DFT results

Calculations on monoclinic Na3CoF7 (Cm) with r²SCAN+U yield a Nv at 300 K of 1.2e+21 cm^-3, an energy offset ΔE to the next same-spin valence band of 0.35 eV and a magnitude of the VBM offset between spin channels of 0.14 eV.
Calculations on rhombohedral Ce4Si3S12 (R3c) with r2SCAN yield a Nv at 300 K of 8.7e+20 cm^-3, an energy offset ΔE to the next same-spin valence band of 0.00 eV and a magnitude of the VBM offset between spin channels of 1.08 eV.
With r²SCAN+U, we obtain for monoclinic Sr2UAmO6 (P21/c) a Nv at 300 K of 7.4e+20 cm^-3, an energy offset ΔE to the next same-spin valence band of 0.00 eV and a magnitude of the VBM offset between spin channels of 2.32 eV.
Calculations on orthorhombic CsAgUSe3 (Cmcm) with r²SCAN+rVV10 yield a Nv at 300 K of 5.3e+19 cm^-3, an energy offset ΔE to the next same-spin valence band of 0.04 eV and a magnitude of the VBM offset between spin channels of 0.90 eV.
Calculations on rhombohedral Li4YPu3S8 (R-3m) with r2SCAN yield a Nv at 300 K of 1.9e+21 cm^-3, an energy offset ΔE to the next same-spin valence band of 0.00 eV and a magnitude of the VBM offset between spin channels of 1.64 eV.
With r²SCAN+rVV10, we obtain for monoclinic K3CeNp2Te6 (C2/m) a Nv at 300 K of 2.3e+20 cm^-3, an energy offset ΔE to the next same-spin valence band of 0.00 eV and a magnitude of the VBM offset between spin channels of 0.91 eV.
With r2SCAN, we obtain for hexagonal Gd3CuSiS7 (P63) a Nv at 300 K of 6.9e+19 cm^-3, an energy offset ΔE to the next same-spin valence band of 0.00 eV and a magnitude of the VBM offset between spin channels of 0.04 eV.
With r²SCAN+U, we obtain for trigonal YCrMoO6 (P-31c) a Nv at 300 K of 6.2e+20 cm^-3, an energy offset ΔE to the next same-spin valence band of 0.00 eV and a magnitude of the VBM offset between spin channels of 1.34 eV.
Calculations on Ga2V3O8 (C2/c) with r²SCAN+U yield a Nv at 300 K of 8.6e+19 cm^-3, an energy offset ΔE to the next same-spin valence band of 0.23 eV and a magnitude of the VBM offset between spin channels of 0.09 eV.
Calculations on monoclinic Cs2CoTeO6 (C2/m) with r²SCAN+U yield a Nv at 300 K of 3.2e+20 cm^-3, an energy offset ΔE to the next same-spin valence band of 0.33 eV and a magnitude of the VBM offset between spin channels of 0.05 eV.
With r2SCAN, we obtain for Pr2MgIrO6 (P21/c) a Nv at 300 K of 1.8e+20 cm^-3, an energy offset ΔE to the next same-spin valence band of 0.00 eV and a magnitude of the VBM offset between spin channels of 0.12 eV.
With r²SCAN+U, we obtain for orthorhombic iron(III) oxyfluoride (Pmc21) a Nv at 300 K of 9e+19 cm^-3, an energy offset ΔE to the next same-spin valence band of 0.00 eV and a magnitude of the VBM offset between spin channels of 0.09 eV.
Calculations on monoclinic CoAl4B2O10 (P21/c) with r²SCAN+U yield a Nv at 300 K of 5.5e+20 cm^-3, an energy offset ΔE to the next same-spin valence band of 0.00 eV and a magnitude of the VBM offset between spin channels of 0.27 eV.
Calculations on trigonal RbK2YbV2O8 (P-3m1) with r2SCAN yield a Nv at 300 K of 1.3e+21 cm^-3, an energy offset ΔE to the next same-spin valence band of 0.00 eV and a magnitude of the VBM offset between spin channels of 0.39 eV.
With r2SCAN, we obtain for TlEu(CO3)2 (C2/c) a Nv at 300 K of 8.8e+19 cm^-3, an energy offset ΔE to the next same-spin valence band of 0.09 eV and a magnitude of the VBM offset between spin channels of 0.20 eV.
With r²SCAN+rVV10, we obtain for tetragonal Eu2H2IBr (P4mm) a Nv at 300 K of 5e+21 cm^-3, an energy offset ΔE to the next same-spin valence band of 0.00 eV and a magnitude of the VBM offset between spin channels of 2.59 eV.